3C-carborundum (space group F$\bar{4}$3m), silicon self-interstitial, 3C polytype, charge +1, spin 1/2, about Cs symmetry, nucleus: Si with 4 C at 1.80 to 1.93 Å and 1 Si at 2.32 Å, 2.32 Å from the atom with the most spin / PBEsol on HSE06 geometries (remark: this charge is never the stable one; the state is in doubt; the isotropic part lacks core polarization) / ²⁹Si isotropic hyperfine coupling constant -36.6 MHz / ²⁹Si anisotropic hyperfine parameter b (with A∥ = a + 2b) 0.01 MHz
Si (elemental silicon), defect pair of zinc at a substitutional site and germanium at a substitutional site, charge +1, spin 3/2, about C3v symmetry, nucleus: Si with 3 Si at 2.35 to 2.36 Å and 1 Ge at 2.39 Å, 3.95 Å from the atom with the most spin, mean of 3 alike / hybrid DFT (HSE06) (remark: the ground state is unsure; probably depends on the cell's size; sensitive to the k-mesh; the isotropic part lacks core polarization) / ²⁹Si isotropic hyperfine coupling constant 0.70 MHz / ²⁹Si anisotropic hyperfine parameter b (with A∥ = a + 2b) -1.65 MHz